Calculated properties

When a pair made of substitutional Zn on the Al site and substitutional Li on the Al site in AlN (charge -1, spin 1, about Cs symmetry, nucleus: N with 3 Al at 1.85 to 1.86 Å and 1 Zn at 2.04 Å, 5.19 Å from the atom with the most spin) is calculated with PBEsol on HSE06 geometries, the isotropic ¹⁴N hyperfine coupling a is 3.47 MHz, the axial ¹⁴N hyperfine coupling b (A∥ = a + 2b) is 3.10 MHz, the quadrupole coupling eQVzz/h of ¹⁴N is 1.45 MHz and the net spin on the atom (in its Voronoi cell) is 0.125 electrons.

When substitutional Cr on the B site in BN (F-43m) (charge -2, spin 5/2, about Td symmetry, nucleus: N with 3 B at 1.48 Å and 1 Cr at 1.88 Å, 1.88 Å from the atom with the most spin, mean of 4 alike) is calculated with r²SCAN on HSE06 geometries (remark: in a test radical the isotropic part was over 25% off the all-electron value), the isotropic ¹⁴N hyperfine coupling a is -1.41 MHz and the axial ¹⁴N hyperfine coupling b (A∥ = a + 2b) is 0.38 MHz.

When a pair made of substitutional Mn on the Ga site and substitutional In on the Ga site in GaN (charge 0, spin 2, about Cs symmetry, nucleus: N with 3 Ga at 1.94 Å and 1 Mn at 2.03 Å, 2.03 Å from the atom with the most spin) is calculated with HSE06, the isotropic ¹⁴N hyperfine coupling a is 3.55 MHz, the axial ¹⁴N hyperfine coupling b (A∥ = a + 2b) is 0.70 MHz, the quadrupole coupling eQVzz/h of ¹⁴N is -1.23 MHz, the field-gradient asymmetry η is 0.27, the net spin on the atom (in its Voronoi cell) is 0.068 electrons and the net s spin on the atom (in its PAW sphere) is 0.005 electrons.